Computed values

ordered PtSn0.25Si0.75S (P1, #1) | DFT-HSE06 (remark: doubtful: it includes the strain energy of another functional's geometry) | energy of mixing ΔE_mix (reference states: PtSiS and PtSnS, both in space group Pca21) 39.17 meV per atom